Calculations on the band of the rock of CH3 bonded to C (mixed with the C-C stretch of CH3 bonded to C; 2 modes per cell) at the reacting site before the step O-Ru(EtCp)* + N2H4 → O-Ru(NHNH2)* + EtCpH (earlier: Ru(EtCp)(dmpd) binds at O-H and loses dmpd as Hdmpd; dmpd = 2,4-dimethylpentadienyl) on α-cristobalite SiO2(101) with 4.9 single silanols per nm² (1.6 nm² cell) with r2SCAN+rVV10 (remark: such values missed their lab check in r2SCAN+rVV10) yield a harmonic wavenumber (intensity-weighted mean) of 1090 cm-1 and a harmonic wavenumber with D in place of H of 892 cm-1.